| compound | space group | functional | net magnetization [μB/atom] |
|---|---|---|---|
| orthorhombic LuCuO$_3$ | Pnma, no. 62 | DFT (r2SCAN) | 0.00 |
| rhombohedral Li$_4$Ce$_3$YSe$_8$ | R$\bar{3}$m, no. 166 | DFT (r2SCAN) | 0.19 |
| rhombohedral Mn$_2$Se$_3$ | R$\bar{3}$m, no. 166 | r²SCAN+rVV10 | 1.60 |
| trigonal CsZnCrCl$_6$ | P312, no. 149 | r²SCAN+U+rVV10 | 0.00 |